initially adsorbate-free p(2×2) asymmetric-dimer Si(100) slab with F added at an areal density of 13.5 nm⁻², one impact of a neutral 50 eV Ar atom, incident at 75° from the normal, on a line that passes 1.42 Å from F 0.9 Å above the top and 1.69 Å from F 0.3 Å above the top, slab at 0 K, depths below the host's highest atom, negative above it
functional: r2SCAN molecular dynamics
remark: one trajectory, not a mean
instantaneous separation r between the projectile and its nearest neighbour at 0.8 fs: 3.31 Å
instantaneous separation r between the projectile and its nearest neighbour at 5 fs: 3.26 Å
instantaneous separation r between the projectile and its nearest neighbour at 9.2 fs: 2.91 Å
instantaneous separation r between the projectile and its nearest neighbour at 13.4 fs: 2.51 Å
instantaneous separation r between the projectile and its nearest neighbour at 17.6 fs: 2.23 Å
instantaneous separation r between the projectile and its nearest neighbour at 21.8 fs: 2.16 Å

pristine monoclinic WO₃(001), etch step NF3(g) → 2 F (each on 1 W) + NF (on 1 O) (NF3 breaking its N-F bond), cell area 1.08 nm²
functional: r2SCAN+rVV10
remark: not checked against measurements
adsorption energy E_ads prior to reaction, with negative values for exothermic adsorption: -0.51 eV
reaction energy from the separated reactants to the product: -2.22 eV

Ba-substituted perovskite SrTiO₃ (3 Ba on Sr sites per 4 formula units), lowest arrangement found, (110) film clamped to the lattice of SrRuO3, space group Pmm2, pseudocubic axes a ≤ b, single domain at 0 K and fixed strain
functional: r2SCAN+rVV10 with PBEsol's Born charges and ε∞
remark: this method missed its lab check; for one orientation of the dopants; the cell is polar, so this may be a frozen ferroelectric's response; r2SCAN+rVV10 missed a lab check of how strain shifts anatase's soft mode; omits the quantum motion that keeps real SrTiO3 non-polar
out-of-plane induced polarization at 1 MV/cm (softer sense): 4.67 μC/cm²
stored energy density U (E = 1 MV/cm, out of plane, softer polarity): 2.47 J/cm³

the aqueous cleavage of the Si-O bond of Si(OH)3-OGe(OH)3 (a cluster model of SiGe's oxide) by HF with H3O⁺, 3 further explicit waters, etchant at 1 mol/L, its parts already together, associative path
functional: ωB97M-V/SMD//B3LYP-D4
remark: this method missed its lab check
maximum Gibbs energy rise from the reactants or any minimum to a later transition state at 25 °C: 56.8 kJ/mol
log10(k_Eyring/s⁻¹) per bond at 25 °C with 1 mol/L pre-associated etchant: 2.8